compound; symmetry; case; method; remark; conduction-band effective mass [m₀]
Sn2Ba3O7; I4/mmm; -; DFT (PBEsol); -; 0.34
Al3Ga2InP6; Pm; -; DFT (PBE); doubtful; 0.41
MoW3S4Se4; P3m1; (0001) in-plane biaxial strain of -2%; PBE+D3(BJ); -; 0.47
RbLiMgF4; P4/mmm; at 4 GPa; DFT (PBEsol); -; 0.56